We ran transition-state theory on HSE06-D3(BJ)//r²SCAN+rVV10 on the reaction [C2H3O2]* + Ru(PhEt)(Et-chd) → [C2H3O2]Ru(PhEt)* + Et-chd (Ru(PhEt)(Et-chd) = (1-ethyl-1,4-cyclohexadiene)(ethylbenzene)ruthenium) at a full inhibitor layer of acetic acid (bound by AcOH + OH* → C2H3O2* + H2O; 3.4 per nm²) on amorphous SiO2 surface bearing 4.1 OH groups per nm² (1.45 nm² supercell, gas pressure 10 Pa) (remark: not checked against measurements; from a constrained structure, not a true saddle; one patch of a glass that a learned potential made; the products lie above the transition state; the slab has a lower form; with estimated vibrations) and found that its log10 of the site-normalized net reaction rate in s⁻¹ at 150 °C, with competing channels neglected is -24.5, its log10 of the site-normalized net reaction rate in s⁻¹ at 250 °C, with competing channels neglected is -19.2 and its log10 of the site-normalized net reaction rate in s⁻¹ at 350 °C, with competing channels neglected is -16.1.